HSE06 predicts that an O atom (bonded to 1 Al at 1.81 Å and 3 Ga at 2.02 to 2.12 Å; 1.3 Å into the β-Ga2O3 from the interface) in a stack of β-phase Ga2O3(-201) with an amorphous Al2O3 overlayer (remark: one small model of the interface; the glass has partly ordered) has a q_O (IAO, ground state) of -0.79 e. HSE06 predicts that an O atom (bonded to 3 Hf at 2.05 to 2.29 Å; 2.8 Å from the defect's centre; 1.7 Å into the amorphous HfO2 from the interface) at Ti on Hf's site (charge -3; spin moment 1 μB; at the interface) in a stack of non-crystalline HfO2 layer over a non-crystalline SiO2 underlayer (remark: one small model of the interface; includes a wider rearrangement of the stack; atoms move off their sites) has a q_O (IAO, ground state) of -0.84 e. HSE06 gives an O atom (bonded to 2 Si at 1.62 to 1.63 Å with an angle of 135°; 6.1 Å into the amorphous SiO2 from the interface) in a stack of amorphous Al2O3 on amorphous SiO2 (remark: one small model of the interface) a q_O (IAO, ground state) of -0.92 e. HSE06 predicts that an O atom (bonded to 1 H at 0.96 Å, 1 Ga at 1.85 Å and 1 Zn at 2.16 Å; bonded to the added H; 0.8 Å into the amorphous InGa3Zn2O8 from the interface) at interstitial H (charge +1; 0.7 Å into the amorphous InGa3Zn2O8 from the interface) in a stack of amorphous Al2O3 on amorphous InGa3Zn2O8 (remark: one small model of the interface; includes a wider rearrangement of the stack) has a q_O (IAO, ground state) of -0.84 e. HSE06 gives an O atom (bonded to 2 In at 1.97 to 2.01 Å and 1 Zn at 1.98 Å; 3.7 Å from the defect's centre; 1.0 Å into the amorphous InGaZnO4 from the interface) at an O vacancy with added H (charge +2; spin moment 1 μB; 1.4 Å into the amorphous InGaZnO4 from the interface) in a stack of non-crystalline SiO2 layer over a non-crystalline InGaZnO4 underlayer (remark: one small model of the interface; includes a wider rearrangement of the stack; atoms move off their sites; the passivant doesn't stay bonded at the defect) a q_O (IAO, ground state) of -0.97 e. HSE06 gives an O atom (bonded to 1 Si at 1.62 Å and 1 Sn at 1.95 Å with an angle of 131°; 0.6 Å into the amorphous SiO2 from the interface) in a stack of amorphous SiO2 on rutile SnO2(101) (remark: one small model of the interface) a q_O (IAO, ground state) of -0.94 e. HSE06 on HSE06+D3(BJ) geometries gives an O atom (bonded to 2 Al at 1.68 to 1.72 Å with an angle of 119°; 3.1 Å from the defect's centre; 2.1 Å into the amorphous Al2O3 from the interface) at an O dangling bond (backed by two Al) with added H (charge 0; 1.7 Å into the amorphous Al2O3 from the interface) in a stack of a-Al2O3/ML-MoS2 (remark: one small model of the interface; includes a wider rearrangement of the stack) a q_O (IAO, ground state) of -0.96 e. HSE06 gives an O atom (bonded to 1 H at 0.96 Å and 3 Zr at 2.21 to 2.40 Å; bonded to the added H; 0.5 Å into the amorphous ZrO2 from the interface) at interstitial H (charge +1; at the interface) in a stack of non-crystalline ZrO2 layer over a non-crystalline Al2O3 underlayer (remark: one small model of the interface) a q_O (IAO, ground state) of -0.74 e. HSE06 predicts that an O atom (bonded to 2 Si at 1.62 to 1.63 Å with an angle of 139°; 3.3 Å from the defect's centre; 1.6 Å into the amorphous SiO2 from the interface) at a Si dangling bond (backed by three Si, a centre of the Pb family) (charge 0; spin moment 1 μB; 1.3 Å into the Si from the interface) in a stack of SiO2 film on the Si(001) substrate in model 2 (remark: one small model of the interface) has a q_O (IAO, ground state) of -0.90 e. HSE06 gives an O atom (bonded to 1 H at 1.00 Å, 1 Al at 2.04 Å and 2 In at 2.16 to 2.48 Å; bonded to the added H; 0.7 Å into the amorphous In3GaZn2O8 from the interface) at an O vacancy with added 2 H (charge +3; spin moment 1 μB; 1.9 Å into the amorphous In3GaZn2O8 from the interface) in a stack of non-crystalline Al2O3 layer over a non-crystalline In3GaZn2O8 underlayer (remark: one small model of the interface; includes a wider rearrangement of the stack; the passivant doesn't stay bonded at the defect) a q_O (IAO, ground state) of -0.74 e. HSE06 gives an O atom (bonded to 3 Al at 1.77 to 1.93 Å; 1.1 Å into the amorphous Al2O3 from the interface) in a stack of non-crystalline Al2O3 layer over a non-crystalline Si3N4 underlayer (remark: one small model of the interface) a q_O (IAO, ground state) of -0.89 e. HSE06 predicts that an O atom (bonded to 3 Hf at 1.99 to 2.25 Å; 1.5 Å into the amorphous HfO2 from the interface) in a stack of HfO2 on GaAs(001) with Ga termination (remark: one small model of the interface) has a q_O (IAO, ground state) of -0.77 e. HSE06 gives an O atom (bonded to 2 Si at 1.64 Å with an angle of 164°; 2.4 Å into the amorphous SiO2 from the Si0.75Ge0.25/SiO2 interface at the channel's upper face) in a stack of HfO2/SiO2/strained-Si0.75Ge0.25(001) stack (Si in-plane lattice parameter) (remark: one small model of the interface; the alloy is an ordered stand-in) a q_O (IAO, ground state) of -0.91 e. HSE06 gives an O atom (bonded to 2 Si at 1.65 to 1.66 Å with an angle of 121°; 2.8 Å from the defect's centre; 1.0 Å into the amorphous SiO2 from the interface at the Si face (0001) of 4H-SiC) at an O dangling bond (backed by one Si) with F in place of the O (charge 0; 3.3 Å into the amorphous SiO2 from the interface at the Si face (0001) of 4H-SiC) in a stack of 4H-SiC/SiO2 heterostructure formed on the polar faces (remark: one small model of the interface) a q_O (IAO, ground state) of -0.89 e. HSE06 on HSE06+D3(BJ) geometries predicts that an O atom (bonded to 1 H at 0.97 Å and 1 Hf at 1.93 Å with an angle of 124°; 1.4 Å into the amorphous HfO2 from the interface) in a stack of a-HfO2/ML-WS2 (remark: one small model of the interface) has a q_O (IAO, ground state) of -0.77 e. HSE06 gives an O atom (bonded to 1 Ga at 1.89 Å, 1 Zn at 1.90 Å and 2 In at 2.24 to 2.38 Å; 6.4 Å into the amorphous InGaZnO4 from the interface) in a stack of non-crystalline HfO2 layer over a non-crystalline InGaZnO4 underlayer (remark: one small model of the interface) a q_O (IAO, ground state) of -0.92 e. HSE06 on HSE06+D3(BJ) geometries gives an O atom (bonded to 4 Hf at 2.09 to 2.71 Å; 2.7 Å from the defect's centre; 3.4 Å into the amorphous HfO2 from the interface) at an O dangling bond (backed by one Hf) (charge -1; 2.0 Å into the amorphous HfO2 from the interface) in a stack of a-HfO2/ML-MoS2 (remark: one small model of the interface) a q_O (IAO, ground state) of -0.80 e. HSE06 gives an O atom (bonded to 1 Si at 1.65 Å, 1 Zr at 2.25 Å and 1 Hf at 2.35 Å; 0.9 Å into the amorphous Hf0.5Zr0.5O2 from the interface) in a stack of non-crystalline Hf0.5Zr0.5O2 layer over a non-crystalline SiO2 underlayer (remark: one small model of the interface) a q_O (IAO, ground state) of -0.90 e. HSE06 gives an O atom (bonded to 1 Si at 1.67 Å and 2 Al at 1.79 to 2.00 Å; 3.0 Å into the amorphous Al2SiO5 from the interface at the N face (000-1) of GaN) in a stack of Al2SiO5 on (0001)-oriented GaN (remark: one small model of the interface) a q_O (IAO, ground state) of -0.88 e. HSE06 gives an O atom (bonded to 3 Zr at 2.04 to 2.10 Å; 6.1 Å into the amorphous ZrO2 from the interface) in a stack of non-crystalline ZrO2 layer over a non-crystalline SiO2 underlayer (remark: one small model of the interface) a q_O (IAO, ground state) of -0.78 e. HSE06 on HSE06+D3(BJ) geometries gives an O atom (bonded to 1 H at 0.96 Å and 1 Si at 1.61 Å with an angle of 118°; 1.1 Å into the amorphous SiO2 from the interface) in a stack of a-SiO2/ML-MoS2 (remark: one small model of the interface) a q_O (IAO, ground state) of -0.86 e. HSE06 gives an O atom (bonded to 4 Hf at 2.09 to 2.62 Å; 1.1 Å into the amorphous HfO2 from the interface) in a stack of non-crystalline HfO2 layer over a non-crystalline Al2O3 underlayer (remark: one small model of the interface) a q_O (IAO, ground state) of -0.78 e. HSE06 predicts that an O atom (bonded to 1 Si at 1.61 Å and 1 Zr at 2.04 Å with an angle of 157°; 0.9 Å into the amorphous SiO2 from the SiO2/Hf0.5Zr0.5O2 interface nearest the channel's upper face) in a stack of Hf0.5Zr0.5O2/SiO2/Si(001) (remark: one small model of the interface) has a q_O (IAO, ground state) of -0.89 e. HSE06 gives an O atom (bonded to 3 In at 2.05 to 2.16 Å; 2.5 Å from the defect's centre; 2.7 Å into the amorphous In2O3 from the interface) at an O vacancy with added NH (charge +2; 1.3 Å into the amorphous In2O3 from the interface) in a stack of non-crystalline HfO2 layer over a non-crystalline In2O3 underlayer (remark: one small model of the interface; includes a wider rearrangement of the stack) a q_O (IAO, ground state) of -0.83 e. HSE06 predicts that an O atom (bonded to 2 Si at 1.66 Å with an angle of 138°; 1.7 Å from the defect's centre; 0.1 Å into the Si from the Si/SiO2 interface at the channel's lower face) at a Si dangling bond (backed by two Si and one O) (charge 0; spin moment 1 μB; 0.4 Å into the Si from the Si/SiO2 interface at the channel's lower face) in a stack of HfO2/SiO2:N/Si(001) (remark: one small model of the interface) has a q_O (IAO, ground state) of -0.87 e. HSE06 on HSE06+D3(BJ) geometries predicts that an O atom (bonded to 1 H at 0.96 Å and 1 Al at 1.76 Å with an angle of 114°; 1.1 Å into the amorphous Al2O3 from the interface) in a stack of a-Al2O3/ML-WSe2 (remark: one small model of the interface) has a q_O (IAO, ground state) of -0.87 e. HSE06 predicts that an O atom (bonded to 4 Al at 1.76 to 2.28 Å; 6.3 Å into the amorphous Al2O3 from the interface) in a stack of cation-terminated In0.5Ga0.5As(001)/Al2O3 heterostructure (remark: one small model of the interface; the alloy is an ordered stand-in) has a q_O (IAO, ground state) of -0.89 e. HSE06 gives an O atom (bonded to 2 Si at 1.62 Å with an angle of 153°; 5.3 Å into the amorphous SiO2 from the interface) in a stack of nitrided SiO2 on Si0.75Ge0.25(110) strained to Si (remark: one small model of the interface) a q_O (IAO, ground state) of -0.91 e. HSE06 predicts that an O atom (bonded to 1 Ga at 1.83 Å, 2 Zn at 2.02 to 2.17 Å and 1 In at 2.24 Å; 6.6 Å into the amorphous InGaZn4O7 from the interface) in a stack of non-crystalline HfO2 layer over a non-crystalline InGaZn4O7 underlayer (remark: one small model of the interface) has a q_O (IAO, ground state) of -1.01 e. HSE06 gives an O atom (bonded to 1 H at 0.96 Å and 1 Ge at 1.74 Å with an angle of 116°; 4.9 Å into the amorphous GeO2 from the interface) in a stack of GeO2 on (001) germanium (remark: one small model of the interface) a q_O (IAO, ground state) of -0.81 e. HSE06 predicts that an O atom (bonded to 2 Si at 1.62 to 1.63 Å with an angle of 148°; 4.8 Å into the amorphous SiO2 from the interface) in a stack of unstrained Si0.5Ge0.5(001) with an overlayer of SiO2 (remark: one small model of the interface; the alloy is an ordered stand-in) has a q_O (IAO, ground state) of -0.92 e. HSE06 gives an O atom (bonded to 3 Al at 1.76 to 1.84 Å; 2.2 Å from the defect's centre; 3.6 Å into the amorphous Al2O3 from the interface) at an O vacancy (charge 0; 5.1 Å into the amorphous Al2O3 from the interface) in a stack of non-crystalline Al2O3 layer over a non-crystalline InGaZn4O7 underlayer (remark: one small model of the interface) a q_O (IAO, ground state) of -0.90 e.